Computed values

With r2SCAN on HSE06 geometries, we obtain for a substitutional arsenic impurity at the germanium site in argutite (GeO$_2$) (charge 0, spin 1/2, about D2h symmetry) (remark: this charge is never the stable one) a net spin on all the As atoms of 0.27 electrons, a net spin on all the Ge atoms of 0.11 electrons and a net spin on all the O atoms of 0.62 electrons.
Calculations on a substitutional arsenic impurity at the silicon site neighboring a substitutional gallium impurity at the silicon site in low quartz (SiO$_2$) (charge state +1, total spin 1/2, approximate point group C1) with DD-PBE0 on HSE06 geometries (remark: HSE06, which gave the structure, may spread the hole too far) yield a net spin on all the As atoms of 0.00 electrons, a net spin on all the Ga atoms of -0.01 electrons, a net spin on all the O atoms of 1.02 electrons and a net spin on all the Si atoms of -0.01 electrons.
With PBEsol on HSE06 geometries, we obtain for a substitutional silicon impurity at the arsenic site neighboring an arsenic monovacancy in zinc blende GaAs (charge state +1, total spin 1/2, point group approx. Cs) (remark: this charge is never the stable one) a net spin on all the As atoms of 0.26 electrons, a net spin on all the Ga atoms of 0.73 electrons and a net spin on all the Si atoms of 0.00 electrons.